Simulation summary

Crystal, Symmetry, System, Functional, Remark, Result
TiNbNi2Si4, "P4mm, No. 99", "germanium atom occupying a silicon lattice site (site 2 of 3), substituted fraction x = 1/16", HSE06, -, density of states within about 0.4 eV of the Fermi energy 0.490 states/eV per atom
Co2Pt2Ni4SiGe3, "I4mm, No. 107", -, SOGGA, doubtful: it includes the strain energy of another functional's geometry, ΔH_mix relative to CoPtNi2Ge2 (P4mm) and CoPtNi2Si2 (P4mm) 1.184 meV per atom
SrIrGaO6(11-20) surface, "P312, No. 149", slab thickness = 5.1 Å, LDA, -, EA 5.4 eV
B19 WIr(110) surface, -, slab thickness = 8.2 Å, vdW-DF-C09, -, density of states within about 0.2 eV of the Fermi energy 0.850 states/eV per atom